When a (110)-oriented ZnMnS2 surface in P4/mmm (7.3 Å thick film) is calculated with LDA, the surface energy is 0.61 J/m². We ran PBEsol on a (001)-oriented orthorhombic BaCl2 surface (4.7 Å thick film) and found that its surface energy is 0.19 J/m². We ran PBE on a (10-10)-oriented CoRu surface in P-3m1 (4.6 Å thick film) and found that its surface energy is 2.41 J/m². When the (110) surface of FeAl in Pm-3m (4.1 Å film) is calculated with PBEsol (remark: doubtful: it includes the strain energy of another functional's geometry), the surface energy is 2.13 J/m². When a (11-20)-oriented ordered Cd0.5Hg0.5Se surface in P3m1 (8.7 Å thick film) is calculated with LDA (remark: doubtful: it includes the strain energy of another functional's geometry), the surface energy is 0.37 J/m². When a (110)-oriented Ni2FeMn surface in Pmmm (6.3 Å thick film) is calculated with PBE, the surface energy is 1.87 J/m². We ran r2SCAN on a (111)-oriented Fe surface in Fm-3m (3.9 Å thick film) (remark: doubtful) and found that its surface energy is 2.80 J/m². Experiment gives Fe (Im-3m) a mean surface energy of 2.1 J/m² (generally measured just below the melting point). We ran SevenNet-l3i5 (machine-learned potential) on a (001)-oriented Cu2Ni surface in I4/mmm (10.6 Å thick film) and found that its surface energy is 1.46 J/m². We ran vdW-DF-cx on a (100)-oriented Al4RuMo surface in Cmmm (6.8 Å thick film) (remark: doubtful: it includes the strain energy of another functional's geometry) and found that its surface energy is 1.99 J/m². We ran PBE on a (110)-oriented HgSr surface in Pm-3m (5.7 Å thick film) and found that its surface energy is 0.48 J/m². When a (110)-oriented cubic CdTe surface (9.2 Å thick film) is calculated with PBE+D3 (remark: doubtful: it includes the strain energy of another functional's geometry), the surface energy is 0.35 J/m². We ran PBEsol on the (010) surface of NbMo in Cmmm (4.5 Å film) and found that its surface energy is 2.75 J/m². We ran Buckingham (force field) on a (010)-oriented TiO2-II surface in Pbcn (11.0 Å thick film) and found that its surface energy is 1.85 J/m². Experimentally, TiO2 (rutile, P42/mnm) has a mean surface energy of 2.2 J/m² (anhydrous surface). We ran WC on the (11-20) surface of BaPbSSe in R3m (6.8 Å film) (remark: doubtful: it includes the strain energy of another functional's geometry) and found that its surface energy is 0.69 J/m². When a (110)-oriented B1 YN surface (6.9 Å thick film) is calculated with PET-MAD-S 1.6 (machine-learned potential), the surface energy is 2.20 J/m². When a (001)-oriented ordered Sc0.5Al0.5N surface in I41/amd (8.3 Å thick film) is calculated with BLYP (remark: doubtful: it includes the strain energy of another functional's geometry), the surface energy is 0.95 J/m².